compound	space group	functional	result
HfRuSn	P-62m	DFT (r2SCAN)	average interband contribution to Im(ε) in the 800–2500 nm range 13
Rb2SrMgI6	R-3	r2SCAN+rVV10	occupation n_4p per Rb atom 6.0; barycentre of the filled part of the Rb 4p band referenced to the valence band edge E_v -9.83 eV; occupation n_5p per I atom 5.7; barycentre of the filled part of the I 5p band referenced to the valence band edge E_v -1.05 eV
Rb₂TlTaSe₄	I-42m	r2SCAN+rVV10	electric field gradient (EFG) V_zz at rubidium nuclei -6.13 ×10²¹ V/m²; Rb-site field-gradient asymmetry parameter 0.40; absolute value of eQV_zz/h at the rubidium nucleus 19.8 MHz; frequency of the uppermost Rb NQR line 10.2 MHz; electric field gradient (EFG) V_zz at thallium nuclei -13.6 ×10²¹ V/m²; Tl-site field-gradient asymmetry parameter 0.00
Ca2EuRuO6	Pc	DFT (r2SCAN)	m_e* 23.00 m0